Calculated properties

r²SCAN predicts that Al$_{4}$Ni$_{3}$Ag (space group P$\bar{4}$m2, no. 115) (uniaxially strained by -0.8% along [001]) has an average transverse strain of 0.238 %.
PET-OMat-S (machine-learned potential) predicts that Ti$_{2}$Ni$_{7}$ (space group Fmmm, no. 69) has an average volume per atom of 11.9 Å³ per atom.
GGA-PBEsol predicts that Ta$_{6}$MoW$_{4}$Ru (space group Imm2, no. 44) has an average volume per atom of 16.3 Å³ per atom.
PET-OMat-S (machine-learned potential) gives Ce$_{3}$FeSn (space group Pm$\bar{3}$m, no. 221) a lowest zone-centre optic mode frequency (negative when imaginary) of 59.48 cm⁻¹.
HSEsol predicts that full-Heusler TiFe$_{2}$Ge (space group Fm$\bar{3}$m, no. 225) has a calculated energy band gap of 1.68 eV.
r²SCAN predicts that Sc$_{2}$Sb$_{2}$Se$_{3}$Te$_{3}$ (space group Imm2, no. 44) has a ΔE$_{f}$ of -0.67 eV/atom.
GGA-PBEsol predicts that PbMg$_{2}$Cl$_{6}$ (space group P$\bar{3}$1m, no. 162) (shear strain of +3.38% between the [1$\bar{1}$00] and [11$\bar{2}$0] directions) (remark: doubtful: the k-points may have missed a band edge, or a crossing of bands) has a calculated energy band gap of 4.07 eV.
DFT-LDA predicts that Ba$_{2}$Bi$_{2}$O$_{5}$ (space group Ima2, no. 46) (-3% equibiaxial strain in (001)) has a calculated E$_{g}$^dir of 1.558 eV.